MACE-MPA-0 (machine-learned potential) predicts that Pt7Al3 (C2/m) has a G_Hill of 63.10 GPa, an E_VRH of 172.2 GPa, a Poisson's ratio (Hill) of 0.364, a longitudinal sound velocity vl (polycrystalline) of 4.295 km/s, a transverse wave speed cT in a polycrystalline solid of 1.985 km/s and a Debye temperature (elastic) of 269.9 K.

TASK gives Hg3BeTe4 (R3m) a theoretical lowest direct bandgap of 0.269 eV.

PBEsol gives Fe2Co2Al3Si (P4/mmm) (uniaxially strained by -1% along [001]) a lattice constant a of 2.823 Å, a lattice parameter c of 11.12 Å, a ρ_calc of 6.345 g/cm^3, an avg. NN distance rNN of 2.402 Å, a smallest first-neighbour distance of iron of 2.417 Å and a longest Fe–X distance (X = first-shell neighbor) of 2.449 Å.

MACE-MPA-0 (machine-learned potential) predicts that FeNi7 (P-6m2) (remark: without LO-TO splitting) has a highest-frequency Γ mode without LO–TO splitting of 282 1/cm.